Simulation summary

- the reaction HCHO* → CH2* + O* on Ru(10-15): harmonic transition-state theory on rev-vdW-DF2 (remark: this method missed its lab check on barriers) log10 of the rate constant of the forward reaction in s⁻¹ at 200 °C 5.3, log10 of the rate constant of the forward reaction in s⁻¹ at 300 °C 6.6, log10 of the rate constant of the forward reaction in s⁻¹ at 400 °C 7.5, log10 of the reverse rate constant in s⁻¹ at 300 °C, per site at unit coverages -2.1, log10 γ at 300 °C, γ = reaction probability per gas-surface collision 0.0
- c-BP, molybdenum-for-boron substitution (Mo_B), q = -1: r²SCAN Mo–P distance to the 4 nearest P neighbors 2.22 angstrom, longitudinal force constant ΦL(Mo–P) for the 4 P atoms nearest to Mo 18.3 eV/Å²